First-principles data

HISS gives Cd6FNSiSn [F-43m] a calculated band gap Eg of 0.00 eV. When GeS2 (amorphous, glass) is measured, the optical gap is 3.2 eV (approximate). DFT-HSE06 gives β-germanium disulfide [P21/c] a calculated band gap Eg of 3.53 eV. evGW0@r2SCAN gives BrClCsO8Rb [R3m] a calculated band gap Eg of 8.69 eV. DFT-PBEsol predicts that Fe7Mn3Ni3Pd [P4mm] (remark: doubtful) has a calculated band gap Eg of 0.00 eV. PBEsol+DMFT gives GaRhTe8V3 [R3m] a calculated band gap Eg of 0.00 eV. DFT-HSE06 gives Co5Ru [Cmmm] (remark: doubtful: it relaxed to a cell whose proportions differ from the given one's by over 8%) a calculated band gap Eg of 0.00 eV. DFT-HSE06 predicts that Co4MoNi2W [Cmmm] has a calculated band gap Eg of 0.00 eV. Measurements on unstrained GeO2 (rutile, P42/mnm) find a band gap of 4.68 eV. DD-PBE0 gives alpha-cristobalite germania [P41212] (+2.4% shear, axes [100] and [001]) a calculated band gap Eg of 7.49 eV.